crystal; system; functional; remark; Cu 2p3/2 BE (vs. E_F, one-point calibration to experiment) [eV]; Cu 2p3/2 BE shift from the substrate signal [eV]
bare Cu(111); "surface Cu atom (bonded to 2 H and 9 Cu; 0.1 Å above the adsorbate-free surface's top heavy atom; one of 2 alike) beside reacted H2 (split into 2 × H (on Cu)), coverage 1.14 per nm²"; RPBE ΔSCF on r2SCAN+rVV10 geometries; other products may be lower; 932.75; -0.06